Calculated properties

We ran DFT-r2SCAN on Ag on Ru's site at the coherent twin boundary on (111) in Ru (Fm-3m) (remark: not checked against measurements; the reference site may not be converged) and found that its E$_{seg}$ at the site nearest the fault plane, negative for binding is 0.343 eV and its segregation energy at the lowest-energy site near the fault (negative = bound) is -0.092 eV. We ran RPBE + a wind-force scattering model on the jump of one host Pd atom into a neighboring Pd vacancy in Pd2Si (P-62m) (2.97 Å jump with fractional vector 0.26, -0.26, 0, from the 3f Pd site to an equivalent one) (remark: the same calculation in r2SCAN missed its lab check; the crystal distorts easily, so it may depend on the cell; may depend on the cell's size; its sign is often wrong in transition metals) and found that its electron-wind coefficient K = Z*$_{wind}$ ρ for current along the jump (negative for a push along the electron flow) is -144 μΩ-cm. We ran DFT-r2SCAN on the (111) surface plane of molybdenum (Mo) (Im$\bar{3}$m) (slab thickness 15.5 Å, 1×1 surface unit cell, geometry optimized, interplanar distance at the cut 0.91 Å, uppermost Mo atom) and found that its atomic displacement along the outward surface normal from the bulk-truncated position is -0.27 angstrom, its lateral atomic relaxation from the bulk-truncated position is 0.00 angstrom, its QTAIM atomic charge is -0.10 e and its minimum Mo-Mo distance is 2.446 angstrom. We ran optB88-vdW//r2SCAN+rVV10 on the reaction O-[C3H9Si]* + Hf(OiPr)4 → O-Hf(OiPr)3* + [C3H9Si]OiPr (Hf(OiPr)4 = tetraisopropoxohafnium) at a full inhibitor layer of (dimethylamino)trimethylsilane (bound by SiMe3(NMe2) + H* → SiC3H9* + C2H7N; 2.8 per nm²), less one molecule per cell, on amorphous SiO$_2$ film surface with an areal OH density of 4.1/nm² (lateral cell area: 1.45 nm²) (remark: not checked against measurements; one patch of a glass that a learned potential made; the slab has a lower form; the top may be a constrained point on the way into the layer) and found that its transition-state energy relative to the separated reactants is -0.60 eV.